Computed values

[hybrid DFT (HSE06)] ordered In0.6Al0.4Sb0.4As0.6 (Imm2): calculated band gap E_g = 0.7 eV
[DFT (PBEsol)] Co5Cu2 (Immm): volume per atom = 11 Å^3/atom
[EAM (force field)] CuNiPt2 (P-1) (remark: without LO-TO splitting): highest optical phonon frequency at Γ = 249 1/cm
[optB88-vdW] Ce2N2Cl5 (Cmmm), pressure: 4 GPa (remark: doubtful: the run may have ended in a false, metastable or unconverged electronic or spin state): volume per atom = 24 Å^3/atom
[BEEF-vdW] Hf2MnNi2 (Immm): volume per atom = 16 Å^3/atom
[r2SCAN+D3(BJ)] HfZr2S6 (C2/m) (remark: doubtful): effective mass of electrons = 0.66 m_e
[DFT (r2SCAN)] K2TeBrCl5 (I4mm): a = 7.234 Å, cell length c = 10.40 Å, density = 2.824 g cm⁻³, average distance from each atom to its closest neighbor = 2.800 Å, shortest center-to-vertex distance in the Br coordination polyhedron = 2.692 Å, d_max from Br to its first coordination shell = 2.692 Å
[PBE0] MnNiCl6 (P-31m): highest spin magnetic moment among all atomic sites = 3.247 μB